First-principles data

r²SCAN+rVV10 with HSE06 band edges run on PbF2(111)/InSe(0001) (P-6m2) heterointerface finished: valence band lineup (PbF2 measured from InSe) = -2.13 eV, conduction band lineup (PbF2 measured from InSe) = 2.19 eV
r²SCAN+rVV10 run on RbCl(100)/Ag3PS4(100) interface finished: ideal work of separation = 0.328 J/m^2, minimum distance across the interface d_min = 2.54 Å, interface dipole potential step ΔV = -1.08 eV
r²SCAN+rVV10 with HSE06 band edges run on LaPb3(111) contact on BAs(111)A, coincidence cell 2 (remark: this method failed a lab check: a barrier's change between two metals on one substrate) finished: φBn = 1.42 eV, φBp = 0.336 eV
LDA run on ZrNi3Be2 (Cmmm), (111) surface, no spin finished: γ_surf = 2.6 J/m^2
r2SCAN run on In5Zn8Mg7N5S15 (310) (No. 26) finished: γ_surf = 0.7 J/m^2
r²SCAN+rVV10 run on VN(100)/RuB2(110) interface finished: ideal work of separation = 1.88 J/m^2, minimum distance across the interface d_min = 1.54 Å, Φ(VN) − Φ(RuB2) = -1.67 eV
r2SCAN run on Pt2Si contact on Ge(110) finished: interface energy = 0.668 J/m^2
r2SCAN run on Ho contact on AlGaAs2(001) finished: interface energy = -2.85 J/m^2